Simulation summary

Sr₂Ca₂Mn₃TiO₁₂ (Pm)
functional: r2SCAN+U
elastic constant (C44): 122 GPa
elastic constant (C55): 115 GPa
elastic constant (C66): 118 GPa
elastic constant (C15): 3.9 GPa
elastic constant (C25): 2.6 GPa
elastic constant (C35): 1.0 GPa

BiIn₃Se₆ (bismuth indium selenide) (P2₁/m)
functional: r2SCAN+rVV10
elastic constant (C44): 16.6 GPa
elastic constant (C55): 16.4 GPa
elastic constant (C66): 10.0 GPa
elastic constant (C15): -1.3 GPa
elastic constant (C25): -3.1 GPa
elastic constant (C35): -3.5 GPa

intermetallic NbVPd (P-1)
functional: DFT-r2SCAN
elastic constant (C24): 2.8 GPa
elastic constant (C25): -4.0 GPa
elastic constant (C26): -16.2 GPa
elastic constant (C34): -3.8 GPa
elastic constant (C35): 0.2 GPa
elastic constant (C36): 18.7 GPa

Y2AgAu (P4/mmm)
functional: DFT-r2SCAN
elastic constant (C11): 123 GPa
elastic constant (C12): 63.0 GPa
elastic constant (C13): 63.1 GPa
elastic constant (C33): 120 GPa
elastic constant (C44): 34.6 GPa
elastic constant (C66): 34.2 GPa